DFT results

Rb3KNb4N8 (space group P212121, #19), hafnium atom occupying a niobium lattice site (Hf_{Nb}) | r2SCAN, against HSE06's band edges | acceptor ionization energy ΔEA from the valence band edge: 0.26 eV | depth of the defect's deepest level from the nearer band edge: 0.26 eV